rutile-type tungsten dioxide (100), 5.0 Å film by BLYP -> work function 5.93 eV; vs lab value: WO2 (P21/c): work function 4.95 eV
Y2ScIn3Al2N8 in Pm by vdW-DF (remark: doubtful) -> electron effective mass 0.26 electron masses
BiSbFe2O6 in No. 146, Sn on the Fe site (6-fold site), 1 in 8 by DFT (PBE) -> substitution energy -0.16 eV
Y2ScGaAlN5 in Cm by DFT (PBE) (remark: doubtful: it includes the strain energy of another functional's geometry) -> energy of mixing from Y3GaAlN5 and Sc3GaAlN5 in the Cm structure 22.96 meV/atom
NiAu (001) in No. 12, 4.3 Å film by vdW-DF-C09 (remark: doubtful: it includes the strain energy of another functional's geometry) -> surface energy 2.09 J/m²
Si2GeSn in P-4m2, As substituting for Sn, 1 in 8 by r2SCAN meta-GGA -> lattice constant a 4.065 Å, lattice constant c 5.776 Å, mean distance from the doped site to its 4 nearest neighbours 2.455 Å, change in volume per atom -1.251 %
K3NaCr2O8 in No. 164 by DFT (PBEsol) -> calculated widest gap near the Fermi level 2.954 eV, calculated gap between filled and empty levels 2.954 eV
MgZnSe2 in P3m1, (11-20) surface, 4.1 Å film by HSE06@PBE -> ionization energy 6.79 eV
In4Te3S, sheet by HSE06@PBE (remark: doubtful) -> electron affinity 3.47 eV
CrMoCN in P-6m2, (11-20) surface, 6.9 Å film by DFT (PBE) (remark: doubtful) -> work function 3.81 eV
InGaSeTe in P3m1, neutral Ga vacancy (next to 1 Ga and 3 Se), 32-atom cell, from the pure elements by PBE+D3(BJ) -> formation energy 2.08 eV
Pt5S2Se8 in P1, neutral Pt-on-Se antisite (site 8 of 8), 30-atom cell, from the pure elements by rev-vdW-DF2 (remark: doubtful: it includes the strain energy of another functional's geometry) -> formation energy 1.37 eV
SiGe5N8 in Pm by DFT (PBEsol) -> mean distance from Si to its 4 nearest neighbours 1.763 Å, mean distance from Ge to its 4 nearest neighbours 1.835 Å
GaAl3N2As2 in No. 160 by DFT (PBEsol) -> lattice constant a 3.497 Å, lattice constant c 36.09 Å
HfZrS2Se2 in No. 8, ultrathin sheet, 1 layer by r2SCAN+D3(BJ) -> cleavage energy 0.33 J/m²
AlGaO3 in No. 6 by MACE-MPA-0+D3(BJ) (machine-learned potential) -> energy of mixing from Al2O3 and Ga2O3 in the R3m structure 10.01 meV/atom